Calculated properties

* bare AlN(10-10), recoil ejection of N from the surface, kick along the outward normal to the N atom, which has 3 N-Al bonds to the surface and is outermost, 0.93 nm² cell at 0 K, one trajectory after a recoil of 11.28 eV: r2SCAN molecular dynamics restoring force on N at 4.4 fs 4.72 eV/Å, restoring force on N at 9.35 fs 6.36 eV/Å, restoring force on N at 14.42 fs 5.84 eV/Å, restoring force on N at 21.83 fs 1.75 eV/Å, restoring force on N at 30.13 fs 1.36 eV/Å, restoring force on N at 39.3 fs 1.05 eV/Å